- clean NiSi(010) slab (Miller indices referred to the Pnma cell with b shortest), C atom (in C4H10Al; bonded to 2 H, C and Al, and to Ni of the surface) of reacted AlEt3 (split into C4H10Al (on Ni) and C2H5 (on Si)), coverage 0.89 per nm²: r2SCAN ΔSCF on r2SCAN+rVV10 geometries (remark: not checked against measurements; the thin slab distorts; the surface is metastable, as it has a lower form; other products may be lower) core-level C 1s binding-energy shift (relative to C bonded to 2 H, C and Al in gaseous AlEt3, after adding the adsorbate-free surface's work function) -0.97 eV, initial-state part of the C 1s shift (relative to C bonded to 2 H, C and Al in gaseous AlEt3, after adding the adsorbate-free surface's work function) 1.58 eV, final-state (screening) part of the C 1s shift (relative to C bonded to 2 H, C and Al in gaseous AlEt3, after adding the adsorbate-free surface's work function) -2.55 eV
- TiCl$_{3}$ adsorbed on C49 TiSi$_{2}$(021) with Si termination (a < c < b setting): detailed balance with unit sticking on optB88-vdW//rev-vdW-DF2 (remark: the same calculation in rev-vdW-DF2 missed its lab check on binding energies; the surface itself rearranges) log10 k$_{des}$ (s⁻¹) at 200 °C -7.3, log10 k$_{des}$ (s⁻¹) at 300 °C -2.9, log10 k$_{des}$ (s⁻¹) at 400 °C 0.2
- amorphous In-Ga oxide (In:Ga = 1:5), O atom (bonded to 3 Ga; 3.28 Å from the defect) at interstitial H (charge -1; as H on metal; nearest metals Ga at 1.6 Å, In at 2.5 Å, Ga at 3.0 Å, Ga at 3.2 Å and Ga at 3.5 Å): LAK on r2SCAN geometries (remark: such values missed their lab check; a learned potential made the glass; usually not the lowest form at this charge) nuclear quadrupole coupling constant C_Q of ¹⁷O 4.51 MHz
- a-HfO$_{2}$ (6.7 OH/nm²), trichloro(cyclopentadienyl)hafnium adsorbed on a full inhibitor layer of (dimethylamino)trimethylsilane (bound by SiMe3(NMe2) + H* → SiC3H9* + C2H7N; 2.5 per nm²), 1.19 nm² cell: r2SCAN+rVV10 (remark: not checked against measurements; one patch of a glass that a learned potential made) adsorption energy for molecular (undissociated) adsorption, negative if favourable -0.76 eV
- bcc W Σ3(111)[1-10] symmetric tilt grain boundary with interstitial C, one C atom per 0.17 nm² of boundary, pulled along its normal at 0 K with the lateral lattice held, 30-site bicrystal 4.5 Å across at its narrowest with boundaries 14 Å apart: RPBE (remark: not checked against measurements; a rearranged structure's, as it gave way in part first, so it may depend much on the loading steps; usually a few % past an instability) highest normal stress reached in ideal tensile deformation 43.4 GPa
- amorphous 5:1:6 indium-gallium-zinc oxide, In atom (neighbours O at 2.10, 2.12, 2.20, 2.35, 2.37 and 2.39 Å; nearest metal Zn at 3.06 Å; 5.04 Å from the defect) at interstitial H (charge 0; as H on metal; nearest metals Zn at 1.7 Å, Zn at 1.8 Å, Ga at 2.9 Å, In at 3.0 Å and Zn at 3.1 Å): LAK on r2SCAN geometries (remark: a learned potential made the glass; the structure isn't a minimum in HSE06; the isotropic part lacks core polarization; this form is never the stable one in HSE06) ¹¹⁵In isotropic hyperfine coupling constant -46.6 MHz, ¹¹⁵In A-tensor principal value (smallest by absolute value) -45.1 MHz, principal value of A(¹¹⁵In) with the second-largest magnitude -47.0 MHz, principal ¹¹⁵In hyperfine coupling constant of greatest magnitude -47.7 MHz
- amorphous MoO3 with 4.1 OH per nm² (a model of molybdenum's native oxide), reaction O-H* + Hf(MeCp)2Me(OMe) → O-Hf(MeCp)2(OMe)* + CH4 (Hf(MeCp)2Me(OMe) = methoxo(methyl)bis(methylcyclopentadienyl)hafnium), 1.46 nm² cell: r2SCAN+rVV10 (remark: this method missed its lab check on barriers; a lower, reacted state exists; an electron probably moves on adsorption; from a constrained structure, not a true saddle; one patch of a glass that a learned potential made) activation energy E$_{a}$ referenced to the adsorbed state 0.73 eV
- reaction Ta(N(CH3)2)5(NH2)* → Ta(N(CH3)2)5* + NH2* on N-terminated ε-TaN(10-11): rev-vdW-DF2 (remark: this method missed its lab check) reaction barrier measured from the adsorbed reactant 0.78 eV
- loss of one Br atom from adsorbed SiBr$_{3}$Cl to the surface, forming SiBr$_{2}$Cl* and Br*, on Si-terminated WSi$_{2}$(112) in the tetragonal phase: optB88-vdW//rev-vdW-DF2 (remark: the same calculation in rev-vdW-DF2 missed its lab check) reaction barrier measured from the adsorbed reactant 0.34 eV, apparent activation barrier, referenced to the gas-phase reactant -0.29 eV
- amorphous InGaZnO4 (cooled at 3 K/ps), O atom (bonded to 2 In and 2 Ga; 1.77 Å from the defect) at an O vacancy holding one H (charge +1; as H on metal; the missing O was bonded to 3 Ga; nearest metals Ga at 1.6 Å, Ga at 2.1 Å, Ga at 2.7 Å, Ga at 2.8 Å and In at 3.3 Å): HSE06 on r2SCAN geometries (remark: such values missed their lab check; a learned potential made the glass; includes a lasting rearrangement of the glass) nuclear quadrupole coupling constant C_Q of ¹⁷O 2.92 MHz
- hydroxylated α-cristobalite SiO$_{2}$(101) (single silanols, 4.9 OH/nm²), Hf atom (in C8H21HfN2; bonded to H and 2 N, and to 2 O of the surface) of the adsorbed product of the step O-Hf(NEt2)3* → O-HfH(NEt2)2* + EtN=CHMe (earlier: Hf(NEt2)4 binds at O-H and loses NEt2 as HNEt2), coverage 0.61 per nm²: r2SCAN ΔSCF on r2SCAN+rVV10 geometries (remark: its lab check passed, but had no case like this; its calibration, in a metal, may not carry over; the product may have lower forms; less sure for a transition metal in a compound) Hf 4f7/2 core ionization energy (relative to the vacuum level of the surface with no adsorbate, calibrated using one experimental peak) 20.87 eV
- polar Pca2₁ phase of ZrO$_{2}$ with 12.5 cat.% Y and 6.25 cat.% Mo, stress-free, one quasi-random Zr26Y4Mo2O64 cell, uniform polarization reversal with oxygen crossing the cation planes, through Pbcm: PBEsol (remark: the same calculation in r2SCAN+rVV10 missed its lab check; real films switch at far lower fields) intrinsic coercive field from max. dE/dP along the path, forward switching 16.1 MV/cm, intrinsic coercive field from max. dE/dP along the path, backward switching 16.6 MV/cm
- adsorption structure of O$_{2}$ on bare, non-hydroxylated m-ZrO$_{2}$(-111), coverage 0.75 per nm², intact: HSE06-D3//r2SCAN+rVV10 (remark: not checked against measurements) binding energy to the surface (negative if bound) -0.19 eV
- α-Ga$_{2}$O$_{3}$ (space group R-3c), substitutional In on the Ga site, neutral, 1e20 defects/cm³: r2SCAN + T-matrix and Boltzmann transport (remark: this method missed its lab check) mean defect-induced phonon scattering rate at 1.5 THz 0.27 ns⁻¹, mean defect-induced phonon scattering rate at 2 THz 1.1 ns⁻¹, mean defect-induced phonon scattering rate at 3 THz 13 ns⁻¹, mean defect-induced phonon scattering rate at 4 THz 48 ns⁻¹, mean defect-induced phonon scattering rate at 6 THz 26 ns⁻¹, mean defect-induced phonon scattering rate at 8 THz 43 ns⁻¹
- gas-phase dissociation AsH2(tBu) → AsH(tBu) + H: CCSD(T)//ωB97X-D3(BJ) (remark: not checked against measurements) D_0 3.12 eV
- near-interface Ga_Hf in an a-HfO$_{2}$/a-InGaZn$_{4}$O$_{7}$ stack, 3.8 Å into the amorphous HfO2 from interface 1, at a site bonded to 7 O: TASK (remark: one site in one model; includes a wider rearrangement of the stack; its depth differs with its charge; the same calculation in HSE06 missed its lab check) E$_{t}$ − E$_{v}$ (+1/-1), a-InGaZn$_{4}$O$_{7}$ 0.51 eV